## fluorinated w-ZnO(10$\bar{1}$0), 11.9 F nm⁻², F atom (in F5Mo; bonded to Mo; one of 3 alike) of reacted MoF6 (split into F5MoO (with O from the slab, on Zn) and F (on Zn)), surface coverage 0.75 nm⁻²
r2SCAN ΔSCF on r2SCAN+rVV10 geometries results
remark: not checked against measurements; the surface is metastable, as it has a lower form; other products may be lower
F 1s binding-energy shift excluding final-state relaxation, relative to F bound to Mo in gaseous MoF$_6$: -0.01 eV

## hydroxylated hexagonal La$_2$O$_3$(0001) with a surface OH concentration of 10.0 × 10¹⁴ cm⁻², F atom (in F5W; bonded to W; F-W 1.87 Å) of the adsorbed product of the step O-H* + WF6 → O-WF5* + HF, surface coverage 0.83 nm⁻²
r2SCAN ΔSCF on r2SCAN+rVV10 geometries results
remark: not checked against measurements; one of several forms of this termination; the surface is metastable, as it has a lower form; the product may have lower forms
F 1s binding-energy shift excluding final-state relaxation, relative to F bound to W in gaseous WF$_6$: -3.74 eV